Ti3Nb3Al2 in Pmmm | r2SCAN | Ti–Al nearest-neighbor distance: 2.76 angstrom | Ti–Nb nearest-neighbor distance: 2.77 angstrom | nearest-neighbour spacing d(Nb–Nb): 2.78 angstrom
CeRhSn2 in Cmcm | r2SCAN | Rh–Sn nearest-neighbor distance: 2.63 angstrom | Ce–Sn nearest-neighbor distance: 3.22 angstrom | Ce–Rh nearest-neighbor distance: 3.41 angstrom
CdZnS2 in Pmn2_1 | r2SCAN | Zn–S nearest-neighbor distance: 2.33 angstrom | Cd–S nearest-neighbor distance: 2.52 angstrom
C12H14N4O5 in P-1 | r²SCAN+rVV10 | H–O nearest-neighbor distance: 0.97 angstrom | H–N nearest-neighbor distance: 1.01 angstrom | C–H nearest-neighbor distance: 1.08 angstrom | C–O nearest-neighbor distance: 1.25 angstrom | C–N nearest-neighbor distance: 1.32 angstrom | nearest-neighbour spacing d(C–C): 1.37 angstrom
KLiRuCl6 in P-31c | r²SCAN+rVV10 | Ru–Cl nearest-neighbor distance: 2.34 angstrom | Li–Cl nearest-neighbor distance: 2.51 angstrom | K–Cl nearest-neighbor distance: 3.07 angstrom
C23H16O in P-1 | r²SCAN+rVV10 | C–H nearest-neighbor distance: 1.08 angstrom | C–O nearest-neighbor distance: 1.22 angstrom | nearest-neighbour spacing d(C–C): 1.37 angstrom
Tl3CeF6 in P2_1/c | r²SCAN+U | Ce–F nearest-neighbor distance: 2.30 angstrom | Tl–F nearest-neighbor distance: 2.63 angstrom
C11H23Cl2NSi2Ti in P-1 | r²SCAN+rVV10 | H–C nearest-neighbor distance: 1.08 angstrom | N–Si nearest-neighbor distance: 1.78 angstrom | N–Ti nearest-neighbor distance: 1.88 angstrom | Ti–Cl nearest-neighbor distance: 2.27 angstrom
RhPt6Ge in Fmmm | r2SCAN | Pt–Ge nearest-neighbor distance: 2.72 angstrom | nearest-neighbour spacing d(Pt–Pt): 2.72 angstrom | Rh–Pt nearest-neighbor distance: 2.72 angstrom
RbKSnS3 in P-1 | r²SCAN+rVV10 | Sn–S nearest-neighbor distance: 2.34 angstrom | K–S nearest-neighbor distance: 3.13 angstrom | Rb–S nearest-neighbor distance: 3.31 angstrom
Mg2RhGa8 in P4/mmm | r2SCAN | Rh–Ga nearest-neighbor distance: 2.52 angstrom | nearest-neighbour spacing d(Ga–Ga): 2.85 angstrom | Mg–Ga nearest-neighbor distance: 2.90 angstrom
BaFeAsO in P4/nmm | r2SCAN | Fe–As nearest-neighbor distance: 2.44 angstrom | Ba–O nearest-neighbor distance: 2.49 angstrom
BaCu(TeO3)2 in C2/c | r²SCAN+U | Te–O nearest-neighbor distance: 1.84 angstrom | Cu–O nearest-neighbor distance: 1.92 angstrom | Ba–O nearest-neighbor distance: 2.74 angstrom
Sc3NiZn in Cmcm | r2SCAN | Sc–Ni nearest-neighbor distance: 2.78 angstrom | Sc–Zn nearest-neighbor distance: 2.79 angstrom
RaMg2RuH8 in P4_2/mmc | r2SCAN | Ru–H nearest-neighbor distance: 1.68 angstrom | Mg–H nearest-neighbor distance: 1.96 angstrom | Ra–H nearest-neighbor distance: 2.72 angstrom
Mn2ZnGa in P4/mmm | r2SCAN | Mn–Ga nearest-neighbor distance: 2.69 angstrom | Mn–Zn nearest-neighbor distance: 2.69 angstrom
Co3Ru in I4/mmm | r2SCAN | nearest-neighbour spacing d(Co–Co): 2.56 angstrom | Co–Ru nearest-neighbor distance: 2.56 angstrom
Pb5CuBr12 in C2/m | r²SCAN+U+rVV10 | Cu–Br nearest-neighbor distance: 2.49 angstrom | Pb–Br nearest-neighbor distance: 2.93 angstrom
CH8N10 in P-1 | r²SCAN+rVV10 | H–N nearest-neighbor distance: 1.01 angstrom | nearest-neighbour spacing d(N–N): 1.31 angstrom | C–N nearest-neighbor distance: 1.33 angstrom
LaScCu2Ga2 in P-3m1 | r2SCAN | Cu–Ga nearest-neighbor distance: 2.49 angstrom | Sc–Cu nearest-neighbor distance: 2.82 angstrom | La–Ga nearest-neighbor distance: 3.29 angstrom
Ca3AgAl3Si2 in P-62m | r2SCAN | Al–Si nearest-neighbor distance: 2.68 angstrom | Ag–Al nearest-neighbor distance: 2.79 angstrom | Ca–Ag nearest-neighbor distance: 2.97 angstrom
BaLaZn2 in P4/mmm | r2SCAN | La–Zn nearest-neighbor distance: 3.20 angstrom | Ba–Zn nearest-neighbor distance: 3.59 angstrom
SrCa7Mn8O23 in Pm | r²SCAN+U | Mn–O nearest-neighbor distance: 1.84 angstrom | Ca–O nearest-neighbor distance: 2.31 angstrom | Sr–O nearest-neighbor distance: 2.43 angstrom
brownmillerite Ca2Co2O5 in Ima2 | r²SCAN+U | Co–O nearest-neighbor distance: 1.80 angstrom | Ca–O nearest-neighbor distance: 2.29 angstrom
Ti3Fe3N in Fd-3m | r2SCAN | Ti–N nearest-neighbor distance: 2.10 angstrom | nearest-neighbour spacing d(Fe–Fe): 2.40 angstrom
CuZnGe2O6 in C2/c | r2SCAN | Ge–O nearest-neighbor distance: 1.73 angstrom | Cu–O nearest-neighbor distance: 1.91 angstrom | Zn–O nearest-neighbor distance: 2.04 angstrom
Cu4Au3Zn2 in P-1 | r2SCAN | Cu–Zn nearest-neighbor distance: 2.60 angstrom | Au–Zn nearest-neighbor distance: 2.63 angstrom
Cs4Mn3SnBr12 in Im-3m | r²SCAN+U+rVV10 | Mn–Br nearest-neighbor distance: 2.61 angstrom | Sn–Br nearest-neighbor distance: 2.87 angstrom | Cs–Br nearest-neighbor distance: 3.87 angstrom
HfTiZn in P4/nmm | r2SCAN | Ti–Zn nearest-neighbor distance: 2.73 angstrom | Hf–Zn nearest-neighbor distance: 2.92 angstrom
Ba2YScTe5 in Cmc2_1 | r²SCAN+rVV10 | Sc–Te nearest-neighbor distance: 2.75 angstrom | Y–Te nearest-neighbor distance: 3.08 angstrom | Ba–Te nearest-neighbor distance: 3.38 angstrom
RbMo3Se3 in P63/m | r2SCAN | Mo–Se nearest-neighbor distance: 2.63 angstrom | Rb–Se nearest-neighbor distance: 3.61 angstrom
Mn4AuC2As in P-6m2 | r2SCAN | Mn–C nearest-neighbor distance: 1.97 angstrom | Mn–As nearest-neighbor distance: 2.47 angstrom | Mn–Au nearest-neighbor distance: 2.78 angstrom